According to DFT (r2SCAN), the iron iridium germanide Fe6IrGe (space group P4/mmm) has a site-resolved magnetic moment (Ir) of 0.96 μB and a site-resolved magnetic moment (Ge) of -0.07 μB. According to DFT (r2SCAN), Co6Ni3Ir (space group P21/m) has a site-resolved magnetic moment (Ir) of 0.78 μB. According to DFT (r2SCAN), V4FeRu5 (space group P4/mmm) has a site-resolved magnetic moment (Fe) of 3.35 μB. At the r2SCAN+rVV10 level, CeNpAsO (space group P21) shows a site-resolved magnetic moment (Ce) of 1.03 μB and a site-resolved magnetic moment (Np) of 3.24 μB.